Calculated properties

diffusion of Sn along the coincidence interface between Cu(111) and N-terminated TiN(111), 4:3 heterointerface supercell, azimuthal angle 30°, misfit strain of -2.4% and -2.4% accommodated in TiN by r2SCAN (remark: this method missed its lab check; an idealized interface) → energy difference between substitutional Sn and the most stable state of Sn there 0.12 eV, relative energy of the substitutional Sn–vacancy pair on Cu sites, referenced to the most stable Sn state there 0.00 eV